First-principles data

At the DFT-r2SCAN level, monoclinic Hg$_2$As$_3$P (#4) (temperature: 300) shows a lattice thermal conductivity in its best direction at 300 K by the Boltzmann equation in r2SCAN of 0.92 W/(m K), a mean lattice thermal conductivity with one isotope of each element at 300 K by the Boltzmann equation in r2SCAN of 0.73 W/(m K), a share of the heat-carrying phonons' scattering that is by four-phonon collisions at 300 K by the Boltzmann equation in r2SCAN of 26.4 %, a free path beyond which half of the heat is carried at 300 K by the Boltzmann equation in r2SCAN of 50.9 nm, a lattice thermal conductivity along a at 300 K by the Boltzmann equation in r2SCAN of 0.57 W/(m K) and a lattice thermal conductivity along b at 300 K by the Boltzmann equation in r2SCAN of 0.92 W/(m K).
At the DFT-r2SCAN level, beta-B$_2$O$_3$ (temperature: 300) shows a lattice thermal conductivity in its best direction at 300 K by the Boltzmann equation in r2SCAN of 117.39 W/(m K), a mean lattice thermal conductivity with one isotope of each element at 300 K by the Boltzmann equation in r2SCAN of 112.50 W/(m K), a share of the heat-carrying phonons' scattering that is by four-phonon collisions at 300 K by the Boltzmann equation in r2SCAN of 2.2 %, a free path beyond which half of the heat is carried at 300 K by the Boltzmann equation in r2SCAN of 163.0 nm, a lattice thermal conductivity along a at 300 K by the Boltzmann equation in r2SCAN of 117.39 W/(m K) and a lattice thermal conductivity along b at 300 K by the Boltzmann equation in r2SCAN of 98.46 W/(m K). In experiments on B2O3 (amorphous), the thermal conductivity is 0.52 W/(m K) (298 K, hot-wire).
At the r2SCAN+rVV10 level, monoclinic InRbAs$_4$ (#5) (temperature: 300) shows a lattice thermal conductivity in its best direction at 300 K by the Boltzmann equation in r2SCAN of 2.09 W/(m K), a mean lattice thermal conductivity with one isotope of each element at 300 K by the Boltzmann equation in r2SCAN of 1.29 W/(m K), a share of the heat-carrying phonons' scattering that is by four-phonon collisions at 300 K by the Boltzmann equation in r2SCAN of 18.0 %, a free path beyond which half of the heat is carried at 300 K by the Boltzmann equation in r2SCAN of 11.9 nm, a lattice thermal conductivity along a at 300 K by the Boltzmann equation in r2SCAN of 2.09 W/(m K) and a lattice thermal conductivity along b at 300 K by the Boltzmann equation in r2SCAN of 1.28 W/(m K).
At the DFT-r2SCAN level, monoclinic Nb$_4$LaSr$_2$SbO$_8$ (#11) (temperature: 300) shows a lattice thermal conductivity in its best direction at 300 K by the Boltzmann equation in r2SCAN of 12.87 W/(m K), a mean lattice thermal conductivity with one isotope of each element at 300 K by the Boltzmann equation in r2SCAN of 8.99 W/(m K), a share of the heat-carrying phonons' scattering that is by four-phonon collisions at 300 K by the Boltzmann equation in r2SCAN of 4.3 %, a free path beyond which half of the heat is carried at 300 K by the Boltzmann equation in r2SCAN of 21.9 nm, a lattice thermal conductivity along a at 300 K by the Boltzmann equation in r2SCAN of 12.87 W/(m K) and a lattice thermal conductivity along b at 300 K by the Boltzmann equation in r2SCAN of 12.45 W/(m K).
According to DFT-r2SCAN, monoclinic Pt$_2$Zn$_2$GeO$_8$ (#12) (temperature: 300) has a lattice thermal conductivity in its best direction at 300 K by the Boltzmann equation in r2SCAN of 33.26 W/(m K), a mean lattice thermal conductivity with one isotope of each element at 300 K by the Boltzmann equation in r2SCAN of 25.03 W/(m K), a share of the heat-carrying phonons' scattering that is by four-phonon collisions at 300 K by the Boltzmann equation in r2SCAN of 7.3 %, a free path beyond which half of the heat is carried at 300 K by the Boltzmann equation in r2SCAN of 178.8 nm, a lattice thermal conductivity along a at 300 K by the Boltzmann equation in r2SCAN of 33.25 W/(m K) and a lattice thermal conductivity along b at 300 K by the Boltzmann equation in r2SCAN of 32.78 W/(m K).
According to r2SCAN+rVV10, trigonal CeLi$_2$P$_2$ (#164) (temperature: 300, grain: 50) has a lattice thermal conductivity in its best direction at 300 K by the Boltzmann equation in r2SCAN of 12.04 W/(m K), a mean lattice thermal conductivity with one isotope of each element at 300 K by the Boltzmann equation in r2SCAN of 10.75 W/(m K), a share of the heat-carrying phonons' scattering that is by four-phonon collisions at 300 K by the Boltzmann equation in r2SCAN of 4.7 %, a free path beyond which half of the heat is carried at 300 K by the Boltzmann equation in r2SCAN of 71.8 nm, a lattice thermal conductivity along a at 300 K by the Boltzmann equation in r2SCAN of 12.04 W/(m K) and a lattice thermal conductivity along b at 300 K by the Boltzmann equation in r2SCAN of 12.04 W/(m K).
At the DFT-r2SCAN level, NaTl6In7S14 (R-3) (temperature: 300) shows a lattice thermal conductivity in its best direction at 300 K by the Boltzmann equation in r2SCAN of 0.95 W/(m K), a mean lattice thermal conductivity with one isotope of each element at 300 K by the Boltzmann equation in r2SCAN of 0.86 W/(m K), a share of the heat-carrying phonons' scattering that is by four-phonon collisions at 300 K by the Boltzmann equation in r2SCAN of 19.3 %, a free path beyond which half of the heat is carried at 300 K by the Boltzmann equation in r2SCAN of 5.4 nm, a lattice thermal conductivity along a at 300 K by the Boltzmann equation in r2SCAN of 0.95 W/(m K) and a lattice thermal conductivity along b at 300 K by the Boltzmann equation in r2SCAN of 0.95 W/(m K).
According to DFT-r2SCAN, LiGaGe2N4 (Pc) has a lattice thermal conductivity in its best direction at 300 K by the Boltzmann equation in r2SCAN of 69.26 W/(m K) and a rise in the lattice thermal conductivity in r2SCAN at 300 K with one isotope of each element of 10.6 %.
According to DFT-r2SCAN, tetragonal Be$_6$GeO$_8$ (#111) (temperature: 300) has a lattice thermal conductivity in its best direction at 300 K by the Boltzmann equation in r2SCAN of 77.19 W/(m K), a mean lattice thermal conductivity with one isotope of each element at 300 K by the Boltzmann equation in r2SCAN of 74.50 W/(m K), a share of the heat-carrying phonons' scattering that is by four-phonon collisions at 300 K by the Boltzmann equation in r2SCAN of 1.9 %, a free path beyond which half of the heat is carried at 300 K by the Boltzmann equation in r2SCAN of 128.4 nm, a lattice thermal conductivity along a at 300 K by the Boltzmann equation in r2SCAN of 77.19 W/(m K) and a lattice thermal conductivity along b at 300 K by the Boltzmann equation in r2SCAN of 77.19 W/(m K).
At the r2SCAN+rVV10 level, monoclinic Cs$_3$AsTe$_3$ (#11) shows a lattice thermal conductivity in its best direction at 300 K by the Boltzmann equation in r2SCAN of 0.41 W/(m K).
According to DFT-r2SCAN, stannite-type GaZn$_2$CuS$_4$ has a lattice thermal conductivity in its best direction at 300 K by the Boltzmann equation in r2SCAN of 16.61 W/(m K).
At the r2SCAN+rVV10 level, triclinic In$_4$Rb$_9$As$_7$ (#2) (temperature: 300) shows a lattice thermal conductivity in its best direction at 300 K by the Boltzmann equation in r2SCAN of 0.40 W/(m K), a mean lattice thermal conductivity with one isotope of each element at 300 K by the Boltzmann equation in r2SCAN of 0.37 W/(m K), a share of the heat-carrying phonons' scattering that is by four-phonon collisions at 300 K by the Boltzmann equation in r2SCAN of 13.5 %, a free path beyond which half of the heat is carried at 300 K by the Boltzmann equation in r2SCAN of 13.5 nm, a lattice thermal conductivity along a at 300 K by the Boltzmann equation in r2SCAN of 0.39 W/(m K) and a lattice thermal conductivity along b at 300 K by the Boltzmann equation in r2SCAN of 0.35 W/(m K).